Relaxed structures from a DFT study of Fe on Al's site at the 1/2⟨110⟩ 60° dislocation in Al (Fm-3m)

They can include metastable forms and reference structures, such as a clean host or a free molecule. Learned potentials proposed many of the starting structures, and made any amorphous part.

The defect in the dipole's cell (Al629Fe), relaxed in PBEsol with the first 423 atoms held:
630
Lattice="43.3893 0 -0.7098 1.2841 27.7781 0.7352 0 0 8.5178" pbc="T T T"
Al 42.283 10.453 -0.291
Al 39.009 12.646 -0.262
Al 40.767 8.048 -0.192
Al 37.442 10.248 -0.186
Al 34.174 12.468 -0.155
Al 36.067 0.99 -0.058
Al 32.639 3.179 -0.118
Al 37.671 3.33 -0.068
Al 29.294 5.449 -0.14
Al 34.268 5.519 -0.109
Al 39.254 5.678 -0.104
Al 26.018 7.792 -0.125
Al 30.944 7.769 -0.119
Al 21.109 7.94 -0.125
Al 35.867 7.873 -0.133
Al 27.684 10.086 -0.096
Al 32.569 10.109 -0.125
Al 22.811 10.21 -0.08
Al 41.154 1.187 -0.003
Al 42.734 3.523 -0.03
Al 2.209 8.272 0.344
Al 3.698 10.674 0.251
Al 0.896 5.864 0.652
Al 2.873 1.386 0.794
Al 4.491 3.717 0.83
Al 39.265 24.295 0.781
Al 44.328 24.488 0.819
Al 40.845 26.63 0.753
Al 41.233 19.77 0.943
Al 42.745 22.14 0.854
Al 8.019 1.49 0.991
Al 42.991 15.171 1.014
Al 39.718 17.365 1.043
Al 13.153 1.408 1.09
Al 9.747 3.768 1.118
Al 6.125 5.994 1.135
Al 41.42 12.756 1.096
Al 38.171 14.949 1.142
Al 14.944 3.61 1.175
Al 21.814 5.596 1.242
Al 43.195 8.152 1.166
Al 39.868 10.345 1.187
Al 36.594 12.546 1.214
Al 35.153 3.246 1.332
Al 31.78 5.468 1.298
Al 36.758 5.592 1.316
Al 16.768 5.804 1.251
Al 41.759 5.77 1.322
Al 11.492 6.012 1.274
Al 28.48 7.762 1.299
Al 33.406 7.808 1.298
Al 23.559 7.853 1.292
Al 18.676 8.045 1.302
Al 38.322 7.954 1.264
Al 13.914 8.303 1.338
Al 25.244 10.131 1.331
Al 30.127 10.079 1.312
Al 35.008 10.167 1.269
Al 38.609 1.086 1.392
Al 40.196 3.424 1.367
Al 9.278 8.399 1.398
Al 20.391 10.314 1.353
Al 15.6 10.571 1.396
Al 17.28 12.84 1.433
Al 10.841 10.766 1.463
Al 12.485 13.056 1.479
Al 14.131 15.335 1.505
Al 9.285 15.421 1.545
Al 15.8 17.611 1.541
Al 2.543 26.828 1.519
Al 4.59 8.361 1.597
Al 6.091 10.733 1.584
Al 7.673 13.087 1.55
Al 4.438 15.35 1.617
Al 1.169 17.57 1.647
Al 6.042 17.709 1.586
Al 10.927 17.733 1.557
Al 2.744 19.945 1.594
Al 12.593 20.028 1.586
Al 7.667 20.05 1.58
Al 4.342 22.299 1.57
Al 14.298 22.302 1.631
Al 9.317 22.37 1.6
Al 5.97 24.639 1.578
Al 7.621 26.969 1.622
Al 2.851 12.971 1.67
Al 10.992 24.67 1.651
Al 12.698 26.944 1.728
Al 1.298 10.569 1.763
Al 1.9 3.621 2.147
Al 38.295 26.529 2.14
Al 0.314 1.288 2.159
Al 3.465 5.945 2.217
Al 41.802 24.394 2.223
Al 43.389 26.731 2.198
Al 5.437 1.463 2.298
Al 43.678 19.864 2.326
Al 40.24 22.048 2.268
Al 7.12 3.751 2.441
Al 43.83 12.869 2.449
Al 42.132 17.473 2.403
Al 38.805 19.665 2.425
Al 15.714 1.298 2.523
Al 10.59 1.477 2.476
Al 42.283 10.453 2.548
Al 40.58 15.061 2.495
Al 37.313 17.248 2.538
Al 17.508 3.488 2.596
Al 12.357 3.721 2.583
Al 40.767 8.048 2.648
Al 39.009 12.646 2.577
Al 35.76 14.847 2.631
Al 32.639 3.179 2.722
Al 29.294 5.449 2.7
Al 34.268 5.519 2.73
Al 19.304 5.694 2.663
Al 39.254 5.678 2.736
Al 14.176 5.92 2.684
Al 8.78 6.023 2.666
Al 26.018 7.792 2.714
Al 30.943 7.769 2.72
Al 21.109 7.94 2.714
Al 35.867 7.873 2.706
Al 16.274 8.166 2.736
Al 27.684 10.086 2.743
Al 32.569 10.109 2.714
Al 37.442 10.248 2.653
Al 34.174 12.468 2.684
Al 36.067 0.99 2.781
Al 41.154 1.187 2.837
Al 37.671 3.33 2.771
Al 42.734 3.523 2.809
Al 11.592 8.408 2.785
Al 22.811 10.21 2.76
Al 17.988 10.436 2.791
Al 13.221 10.698 2.846
Al 19.672 12.708 2.832
Al 6.946 8.365 2.88
Al 8.466 10.761 2.934
Al 14.886 12.964 2.875
Al 10.078 13.096 2.929
Al 16.541 15.235 2.907
Al 11.711 15.399 2.942
Al 5.264 13.044 3.023
Al 6.861 15.402 2.995
Al 3.602 17.651 3.031
Al 8.484 17.739 2.988
Al 13.367 17.689 2.969
Al 5.204 20.01 3.003
Al 15.051 19.967 3.008
Al 10.131 20.057 3.002
Al 1.852 22.226 2.984
Al 6.83 22.35 3.002
Al 11.806 22.353 3.037
Al 3.457 24.572 2.968
Al 8.481 24.676 3.034
Al 5.082 26.911 2.983
Al 3.698 10.674 3.091
Al 2.017 15.271 3.087
Al 13.506 24.626 3.097
Al 10.161 26.978 3.105
Al 2.209 8.272 3.184
Al 15.237 26.868 3.173
Al 0.896 5.864 3.491
Al 2.873 1.386 3.633
Al 39.265 24.295 3.62
Al 40.845 26.63 3.592
Al 4.491 3.717 3.669
Al 42.745 22.14 3.694
Al 44.328 24.488 3.658
Al 8.019 1.49 3.83
Al 41.233 19.77 3.782
Al 13.153 1.408 3.929
Al 41.42 12.756 3.935
Al 42.991 15.171 3.853
Al 39.718 17.365 3.882
Al 14.944 3.61 4.014
Al 9.747 3.768 3.958
Al 6.125 5.994 3.974
Al 43.195 8.152 4.005
Al 39.868 10.345 4.027
Al 38.171 14.949 3.981
Al 31.78 5.468 4.137
Al 21.814 5.596 4.082
Al 16.768 5.804 4.09
Al 11.492 6.012 4.114
Al 28.48 7.762 4.138
Al 33.406 7.808 4.137
Al 23.559 7.853 4.131
Al 18.676 8.045 4.142
Al 38.322 7.954 4.104
Al 35.008 10.167 4.108
Al 36.594 12.546 4.053
Al 38.609 1.086 4.231
Al 35.153 3.246 4.171
Al 40.196 3.424 4.206
Al 36.758 5.592 4.155
Al 41.759 5.77 4.161
Al 13.914 8.303 4.177
Al 9.278 8.399 4.238
Al 25.244 10.131 4.17
Al 30.127 10.079 4.152
Al 20.391 10.314 4.192
Al 15.6 10.571 4.235
Al 10.841 10.766 4.302
Al 17.28 12.84 4.272
Al 12.485 13.056 4.318
Al 14.131 15.335 4.344
Al 4.59 8.361 4.436
Al 6.091 10.733 4.423
Al 7.673 13.087 4.389
Al 9.285 15.421 4.384
Al 15.8 17.611 4.38
Al 6.042 17.709 4.425
Al 10.927 17.733 4.397
Al 2.744 19.945 4.433
Al 12.593 20.028 4.425
Al 7.667 20.05 4.419
Al 4.342 22.299 4.409
Al 9.317 22.37 4.44
Al 5.97 24.639 4.417
Al 2.543 26.828 4.358
Al 2.851 12.971 4.509
Al 4.438 15.35 4.456
Al 1.169 17.57 4.487
Al 14.298 22.302 4.47
Al 10.992 24.67 4.49
Al 7.621 26.969 4.461
Al 1.298 10.569 4.602
Al 12.698 26.944 4.567
Al 0.314 1.288 4.998
Al 1.9 3.621 4.986
Al 38.295 26.529 4.98
Al 43.389 26.731 5.037
Al 5.437 1.463 5.137
Al 3.465 5.945 5.056
Al 40.24 22.048 5.107
Al 41.802 24.394 5.062
Al 42.132 17.473 5.243
Al 43.678 19.864 5.165
Al 10.59 1.477 5.316
Al 7.12 3.751 5.281
Al 43.83 12.869 5.289
Al 40.58 15.061 5.334
Al 38.805 19.665 5.265
Al 15.714 1.298 5.362
Al 17.508 3.488 5.436
Al 12.357 3.721 5.422
Al 42.283 10.453 5.387
Al 39.009 12.646 5.417
Al 37.313 17.248 5.377
Al 29.294 5.449 5.539
Al 19.304 5.694 5.502
Al 14.176 5.92 5.523
Al 8.78 6.023 5.506
Al 35.867 7.873 5.545
Al 40.767 8.048 5.487
Al 37.442 10.248 5.493
Al 34.174 12.468 5.523
Al 35.76 14.847 5.471
Al 36.067 0.99 5.62
Al 32.639 3.179 5.561
Al 37.671 3.33 5.61
Al 42.734 3.523 5.648
Al 34.268 5.519 5.57
Al 39.254 5.678 5.575
Al 26.018 7.792 5.553
Al 30.944 7.769 5.56
Al 21.109 7.94 5.553
Al 16.274 8.166 5.576
Al 11.592 8.408 5.624
Al 27.684 10.086 5.582
Al 32.569 10.109 5.554
Al 22.811 10.21 5.599
Al 17.988 10.436 5.63
Al 41.154 1.187 5.676
Al 6.946 8.365 5.72
Al 13.221 10.698 5.685
Al 19.672 12.708 5.671
Al 14.886 12.964 5.714
Al 16.541 15.235 5.746
Al 8.466 10.761 5.773
Al 10.078 13.096 5.768
Al 6.861 15.402 5.835
Al 11.711 15.399 5.781
Al 8.484 17.739 5.827
Al 13.367 17.689 5.809
Al 5.204 20.01 5.842
Al 15.051 19.967 5.847
Al 10.131 20.057 5.841
Al 1.852 22.226 5.823
Al 6.83 22.35 5.841
Al 3.457 24.572 5.807
Al 5.082 26.911 5.823
Al 3.698 10.674 5.93
Al 5.264 13.044 5.863
Al 2.017 15.271 5.926
Al 3.602 17.651 5.871
Al 11.806 22.353 5.877
Al 13.506 24.626 5.936
Al 8.481 24.676 5.873
Al 10.161 26.978 5.945
Al 2.209 8.272 6.023
Al 15.237 26.868 6.012
Al 0.896 5.864 6.33
Al 40.845 26.63 6.432
Al 2.873 1.386 6.472
Al 4.491 3.717 6.508
Al 42.745 22.14 6.533
Al 39.265 24.295 6.459
Al 44.328 24.488 6.497
Al 41.233 19.77 6.622
Al 8.019 1.49 6.669
Al 42.991 15.171 6.692
Al 39.718 17.365 6.722
Al 13.153 1.408 6.769
Al 9.747 3.768 6.797
Al 6.125 5.994 6.814
Al 43.195 8.152 6.845
Al 41.42 12.756 6.775
Al 38.171 14.949 6.82
Al 14.944 3.61 6.853
Al 21.814 5.596 6.921
Al 16.768 5.804 6.929
Al 38.322 7.954 6.943
Al 35.008 10.167 6.948
Al 39.868 10.345 6.866
Al 36.594 12.546 6.893
Al 35.153 3.246 7.01
Al 40.196 3.424 7.046
Al 31.78 5.468 6.976
Al 36.758 5.592 6.995
Al 41.759 5.77 7
Al 11.493 6.012 6.953
Al 28.48 7.762 6.977
Al 33.406 7.808 6.976
Al 23.559 7.853 6.971
Al 18.676 8.045 6.981
Al 13.914 8.303 7.016
Al 25.244 10.131 7.01
Al 30.127 10.079 6.991
Al 20.391 10.314 7.032
Al 38.609 1.086 7.071
Al 9.278 8.399 7.077
Al 15.6 10.571 7.074
Al 10.841 10.766 7.142
Al 17.28 12.84 7.112
Al 7.673 13.087 7.228
Al 12.485 13.056 7.157
Al 14.131 15.335 7.183
Al 9.285 15.421 7.223
Al 15.8 17.611 7.219
Al 10.927 17.733 7.236
Al 4.342 22.299 7.248
Al 2.543 26.828 7.197
Al 4.59 8.361 7.275
Al 6.091 10.733 7.262
Al 2.851 12.971 7.348
Al 4.438 15.35 7.295
Al 1.169 17.57 7.326
Al 6.042 17.709 7.265
Al 2.744 19.945 7.273
Al 12.593 20.028 7.264
Al 7.667 20.05 7.258
Al 14.298 22.302 7.31
Al 9.317 22.37 7.279
Al 5.97 24.639 7.256
Al 10.992 24.67 7.33
Al 7.621 26.969 7.301
Al 1.298 10.569 7.442
Al 12.698 26.944 7.406
Al 0.314 1.288 7.838
Al 1.9 3.621 7.826
Al 38.295 26.529 7.819
Al 3.465 5.945 7.895
Al 40.24 22.048 7.947
Al 41.802 24.394 7.901
Al 43.389 26.731 7.876
Al 5.437 1.463 7.977
Al 43.678 19.864 8.005
Al 7.12 3.751 8.12
Al 43.83 12.869 8.128
Al 42.132 17.473 8.082
Al 38.805 19.665 8.104
Al 15.714 1.298 8.202
Al 10.59 1.477 8.155
Al 40.58 15.061 8.174
Al 37.313 17.248 8.217
Al 17.508 3.488 8.275
Al 12.357 3.721 8.262
Al 19.304 5.694 8.341
Al 8.78 6.023 8.345
Al 35.76 14.847 8.31
Al 14.176 5.92 8.362
Al 16.274 8.166 8.415
Al 11.592 8.408 8.464
Al 17.988 10.436 8.47
Al 13.221 10.698 8.524
Al 19.672 12.708 8.511
Al 6.946 8.365 8.559
Al 8.466 10.761 8.613
Al 14.886 12.964 8.553
Al 10.078 13.096 8.607
Al 16.541 15.235 8.586
Al 11.711 15.399 8.621
Al 13.367 17.689 8.648
Al 3.457 24.572 8.647
Al 5.264 13.044 8.702
Al 6.861 15.402 8.674
Al 3.602 17.651 8.71
Al 8.484 17.739 8.667
Al 5.204 20.01 8.681
Al 15.051 19.967 8.687
Al 10.131 20.057 8.68
Al 1.852 22.226 8.663
Al 6.83 22.35 8.681
Al 11.806 22.353 8.716
Al 8.481 24.676 8.713
Al 5.082 26.911 8.662
Al 2.017 15.271 8.766
Al 13.506 24.626 8.776
Al 10.161 26.978 8.784
Al 15.237 26.868 8.852
Al 25.916 0.797 -0.264
Al 20.825 1.061 -0.306
Al 30.958 0.82 -0.153
Al 27.614 3.126 -0.184
Al 22.593 3.261 -0.231
Al 24.318 5.507 -0.168
Al 29.319 12.407 -0.084
Al 30.928 14.735 -0.09
Al 24.486 12.494 -0.043
Al 26.13 14.808 -0.016
Al 29.371 19.426 0.056
Al 24.711 19.61 0.14
Fe 26.357 21.785 0.193
Al 28.388 23.434 0.254
Al 23.514 24.241 0.293
Al 32.634 21.808 0.403
Al 25.407 26.38 0.368
Al 30.536 26.238 0.5
Al 34.185 24.118 0.649
Al 35.753 26.445 0.673
Al 37.727 21.953 0.82
Al 23.38 0.928 1.131
Al 18.269 1.184 1.11
Al 36.406 19.545 1.105
Al 28.427 0.79 1.201
Al 25.115 3.163 1.206
Al 20.058 3.374 1.18
Al 34.917 17.136 1.206
Al 33.529 0.916 1.32
Al 30.118 3.127 1.268
Al 26.808 5.455 1.266
Al 31.746 12.417 1.305
Al 33.345 14.767 1.275
Al 26.898 12.433 1.357
Al 22.078 12.595 1.394
Al 28.521 14.753 1.373
Al 23.742 14.88 1.43
Al 30.144 17.06 1.362
Al 31.694 19.412 1.397
Al 18.944 15.115 1.47
Al 25.406 17.214 1.455
Al 20.621 17.389 1.514
Al 27.019 19.593 1.456
Al 22.349 19.67 1.572
Al 17.497 19.877 1.586
Al 30.081 21.78 1.625
Al 24.339 21.886 1.627
Al 19.286 22.124 1.641
Al 26.052 24.029 1.653
Al 21.044 24.348 1.721
Al 16.018 24.549 1.695
Al 27.976 26.199 1.786
Al 22.859 26.531 1.793
Al 17.774 26.765 1.769
Al 31.618 24.079 1.92
Al 33.202 26.375 2.023
Al 35.181 21.867 2.119
Al 36.724 24.199 2.164
Al 20.828 1.059 2.538
Al 25.917 0.815 2.571
Al 22.595 3.261 2.609
Al 30.985 0.846 2.691
Al 27.617 3.121 2.654
Al 24.319 5.503 2.672
Al 32.521 17.072 2.714
Al 34.029 19.444 2.683
Al 27.251 21.898 2.685
Al 29.318 12.411 2.757
Al 24.484 12.497 2.797
Al 30.928 14.736 2.752
Al 26.131 14.799 2.818
Al 27.757 17.146 2.831
Al 21.338 14.983 2.87
Al 23.01 17.252 2.913
Al 29.308 19.466 2.885
Al 18.217 17.503 2.95
Al 24.687 19.496 2.986
Al 19.924 19.773 2.998
Al 21.802 22.021 3.066
Al 16.786 22.223 3.058
Al 28.969 24.021 3.103
Al 23.639 24.182 3.136
Al 18.536 24.45 3.127
Al 25.454 26.353 3.224
Al 20.32 26.654 3.196
Al 32.556 21.811 3.253
Al 30.611 26.3 3.328
Al 34.156 24.107 3.495
Al 35.745 26.439 3.514
Al 37.728 21.952 3.658
Al 18.271 1.184 3.948
Al 36.408 19.543 3.942
Al 28.441 0.8 4.044
Al 23.387 0.924 3.97
Al 25.119 3.155 4.049
Al 20.055 3.376 4.017
Al 34.915 17.136 4.043
Al 30.122 3.136 4.111
Al 26.807 5.451 4.103
Al 31.745 12.418 4.145
Al 33.345 14.768 4.114
Al 33.527 0.91 4.162
Al 26.899 12.436 4.199
Al 22.075 12.589 4.232
Al 28.521 14.763 4.21
Al 30.132 17.077 4.195
Al 31.652 19.436 4.24
Al 23.739 14.879 4.269
Al 18.942 15.112 4.309
Al 25.409 17.165 4.305
Al 20.624 17.387 4.356
Al 22.321 19.655 4.41
Al 27.003 19.716 4.386
Al 17.499 19.878 4.427
Al 29.844 21.779 4.468
Al 24.531 21.875 4.452
Al 19.282 22.126 4.479
Al 26.372 23.98 4.528
Al 21.075 24.34 4.547
Al 16.017 24.55 4.534
Al 22.894 26.516 4.62
Al 17.776 26.765 4.607
Al 28.033 26.271 4.655
Al 31.541 24.039 4.759
Al 33.181 26.354 4.864
Al 35.187 21.867 4.953
Al 36.724 24.201 5.003
Al 25.927 0.795 5.431
Al 20.83 1.062 5.367
Al 22.595 3.263 5.447
Al 30.982 0.841 5.529
Al 27.618 3.121 5.496
Al 24.319 5.506 5.511
Al 32.517 17.072 5.547
Al 34.028 19.441 5.51
Al 29.316 12.411 5.595
Al 24.485 12.495 5.635
Al 30.928 14.738 5.587
Al 26.132 14.791 5.665
Al 21.337 14.983 5.711
Al 27.759 17.142 5.666
Al 23.009 17.249 5.757
Al 18.218 17.504 5.788
Al 29.309 19.448 5.757
Al 24.676 19.495 5.799
Al 19.926 19.774 5.844
Al 21.804 22.019 5.88
Al 16.786 22.223 5.899
Al 23.635 24.193 5.945
Al 28.967 24.014 6.012
Al 18.539 24.448 5.959
Al 25.465 26.353 6.046
Al 20.317 26.657 6.029
Al 32.572 21.804 6.07
Al 27.208 21.935 6.228
Al 30.6 26.294 6.182
Al 34.136 24.103 6.335
Al 35.736 26.435 6.354
Al 37.733 21.95 6.498
Al 23.383 0.928 6.802
Al 18.267 1.186 6.786
Al 36.407 19.542 6.778
Al 28.43 0.786 6.885
Al 25.116 3.162 6.888
Al 20.058 3.373 6.857
Al 26.807 5.456 6.943
Al 34.916 17.134 6.881
Al 33.522 0.911 7.003
Al 30.118 3.126 6.951
Al 26.899 12.432 7.039
Al 31.745 12.416 6.983
Al 28.522 14.754 7.049
Al 33.343 14.767 6.952
Al 30.138 17.061 7.038
Al 22.077 12.594 7.073
Al 23.74 14.875 7.11
Al 18.944 15.115 7.15
Al 31.692 19.402 7.065
Al 25.407 17.197 7.152
Al 20.622 17.389 7.196
Al 27.005 19.577 7.276
Al 22.347 19.67 7.254
Al 17.498 19.878 7.268
Al 30.046 21.746 7.309
Al 24.336 21.894 7.28
Al 19.286 22.123 7.317
Al 26.047 24.031 7.441
Al 21.045 24.349 7.376
Al 16.019 24.549 7.373
Al 22.856 26.538 7.448
Al 17.774 26.765 7.445
Al 28.014 26.148 7.537
Al 31.543 24.05 7.624
Al 33.182 26.359 7.705
Al 35.199 21.863 7.787
Al 36.727 24.201 7.836
Al 32.527 17.061 8.391
Al 34.04 19.432 8.351
Al 27.766 17.127 8.513
Al 21.341 14.991 8.55
Al 23.016 17.267 8.592
Al 18.218 17.508 8.628
Al 19.944 19.78 8.681
Al 21.802 22.032 8.733
Al 16.785 22.223 8.738
Al 18.536 24.45 8.803
Al 20.306 26.661 8.872
